| formula | space group | case | functional | remark | result |
|---|---|---|---|---|---|
| Mo2CuSbO8 | C2/c, monoclinic | at 300 K | r2SCAN | - | cubic anharmonic force as a percentage of the harmonic force at classical thermal displacements 16; four-phonon percentage of the total scattering rate of heat-carrying phonons 10; off-diagonal contribution to lattice thermal conductivity in percent 28 |
| KYSiS4 | P21 | - | r2SCAN | signs depend on the cell's orientation | r22^ion -1.39 pm/V; r32^ion 0.36 pm/V; r52^ion -0.58 pm/V; r12^ion 0.32 pm/V; r43^ion 0.15 pm/V; r61^ion -0.02 pm/V |
| Ag2MgGeO4 | I-4 | holes | r2SCAN with spin–orbit coupling | The undoped crystal's own electrons and holes change the coefficient by 10 μV/K or more up to 10¹⁸ per cm³ at 600 K and up to 10²⁰ at 900 K, and the second set's often at heavier doping and lower temperature too. Those values, of which some even have their sign reversed, hang on the gap, and on giving electrons and holes the same relaxation time. r2SCAN usually makes a gap too narrow. HSE06 gives these bands a gap of 1.93 eV | Seebeck coefficient (1e+18 cm⁻³ doping, 600 K) 631 μV K⁻¹; Seebeck coefficient (1e+19 cm⁻³ doping, 600 K) 617 μV K⁻¹; Seebeck coefficient (1e+20 cm⁻³ doping, 600 K) 421 μV K⁻¹; Seebeck coefficient (1e+21 cm⁻³ doping, 600 K) 222 μV K⁻¹ |
| MgCaP2Se6 | R3, rhombohedral | - | r2SCAN and r2SCAN+rVV10 | signs depend on the cell's orientation | linear electrooptic coefficient r22 (electronic only) 1.45 pm/V; linear electrooptic coefficient r33 (electronic only) -0.73 pm/V; linear electrooptic coefficient r11 (electronic only) 0.28 pm/V; linear electrooptic coefficient r41 (electronic only) 0.00 pm/V; linear electrooptic coefficient r13 (electronic only) 0.01 pm/V; linear electrooptic coefficient r51 (electronic only) 0.01 pm/V |
| TiSr3O5 | I4/mcm, tetragonal | hole-type charge carriers | r2SCAN with spin–orbit coupling | - | Seebeck coefficient (1e+18 cm⁻³ doping, 300 K) 769 μV K⁻¹; Seebeck coefficient (1e+19 cm⁻³ doping, 300 K) 570 μV K⁻¹; Seebeck coefficient (1e+20 cm⁻³ doping, 300 K) 372 μV K⁻¹; Seebeck coefficient (1e+21 cm⁻³ doping, 300 K) 174 μV K⁻¹ |
| SmK2P2S7 | C2, monoclinic | - | r2SCAN | signs depend on the cell's orientation | NLO coefficient d16 -5.33 pm/V; NLO coefficient d22 3.66 pm/V; NLO coefficient d14 -1.04 pm/V; NLO coefficient d23 0.91 pm/V |
| Ge2B2O5 | P1, triclinic | - | r2SCAN | signs depend on the cell's orientation | piezoelectric constant d31 1.6 pC/N; piezoelectric constant d32 -6.7 pC/N; piezoelectric constant d33 1.3 pC/N; piezoelectric constant d34 5.7 pC/N; piezoelectric constant d35 -5.6 pC/N; piezoelectric constant d36 -17.8 pC/N |
| AlOF | Pnma, orthorhombic | - | r2SCAN | without LO-TO splitting | highest-frequency Γ mode without LO–TO splitting 943 cm⁻¹ |